DFT results

4H-SiC, pair made of substitutional B on the C site and substitutional Ga on the Si site (B(C)–Ga(Si)), 4H polytype, charge -1, spin 1/2, on the hexagonal site of Si and the quasi-cubic site of C, about Cs symmetry, nucleus: Si with 3 C at 1.89 to 1.90 Å and 1 B at 1.91 Å, 1.91 Å from the atom with the most spin, mean of 2 alike by HSE (remark: the isotropic part lacks core polarization) => ²⁹Si Fermi contact term 17.8 MHz, anisotropic ²⁹Si hyperfine constant b (A∥ = a + 2b) -2.30 MHz
diamond cubic Si in Fd-3m, Se on Si's site next to Te on Si's site, charge +1, spin 1/2, about C3v symmetry, nucleus: Si with 3 Si at 2.33 to 2.34 Å and 1 Se at 2.41 Å, with the most spin, mean of 3 alike by HSE (remark: probably depends on the cell's size; sensitive to the k-mesh; the isotropic part lacks core polarization) => ²⁹Si Fermi contact term -22.5 MHz, anisotropic ²⁹Si hyperfine constant b (A∥ = a + 2b) -10.6 MHz
zircon-type HfSiO₄, pair made of substitutional P on the Si site and substitutional Ti on the Hf site (P(Si)–Ti(Hf)), charge 0, spin 1/2, about C2v symmetry, nucleus: Si with 4 O at 1.63 Å, 3.5 Å from the atom with the most spin, mean of 2 alike by HSE (remark: the isotropic part lacks core polarization) => ²⁹Si Fermi contact term -4.45 MHz, anisotropic ²⁹Si hyperfine constant b (A∥ = a + 2b) -0.59 MHz
β-Si₃N₄, pair made of substitutional Hf on the Si site and substitutional O on the N site (Hf(Si)–O(N)), charge 0, spin 1/2, on the N site with 3 Si at a mean 1.73 Å, about Cs symmetry, nucleus: Si with 4 N at 1.73 to 1.74 Å, 4.64 Å from the atom with the most spin by DD-PBE0 on HSE06 geometries (remark: this charge is never the stable one; the isotropic part lacks core polarization) => ²⁹Si Fermi contact term -43.3 MHz, anisotropic ²⁹Si hyperfine constant b (A∥ = a + 2b) -2.52 MHz